Simulation summary

Task: estimate the r2SCAN+rVV10 result for a substitutional Mo impurity at the Mg site in tetragonal ordered Mg0.5Zn0.5Se in P-4m2 (chemically ordered alloy).
Answer: d_min(Mo–Se), q = +2 2.44 angstrom, magnitude of the Mo displacement from its lattice site for defect charge +2 0.01 angstrom, d_min(Mo–Se), q = +1 2.52 angstrom, magnitude of the Mo displacement from its lattice site for defect charge +1 0.04 angstrom, d_min(Mo–Se), q = -1 2.65 angstrom and magnitude of the Mo displacement from its lattice site for defect charge -1 0.10 angstrom